Simulation summary

Mg2CdZnTe4 (No. 156) by WC => theoretical largest energy gap near the Fermi level 1.294 eV, theoretical energy gap between occupied and unoccupied states 1.294 eV
In4P3N (No. 215), neutral vacancy on the phosphorus sublattice (V_P), 32-atom simulation cell, with respect to the elemental phases by PET-OMAD-S (machine-learned potential) => formation energy E_f 1.67 eV
R8 Ge, neutral lattice vacancy (V_Ge) (site 2 of 2), 32 atoms/cell by DFT-PBEsol => density of states within about 0.4 eV of the Fermi energy 0.233 states/eV per atom
Y2Lu2O3S3 (Pm) by MACE-MPA-0 (machine-learned potential) => ΔHf -2.84 eV/atom